Compound, System, Functional, Remark, Sphere-projected s population difference for the same atom (defective minus defect-free)
amorphous InGaZnO4 of low density (4.75 g/cm³), "In atom (with a share of the trapped electrons; neighbours O at 2.13, 2.13 and 2.22 Å; nearest metal Zn at 2.64 Å; 1.95 Å from the defect) at an O vacancy holding one H (charge -1; as H on metal; the missing O was bonded to 1 In, 1 Ga and 1 Zn; nearest metals In at 2.0 Å, Zn at 2.0 Å, Ga at 2.0 Å, Ga at 3.0 Å and Zn at 3.7 Å)", DFT (r2SCAN), "a learned potential made the glass; it may ionize in a larger cell; metals trap two of the electrons, and in HSE06 such forms are almost never as stable as charge +1", 0.25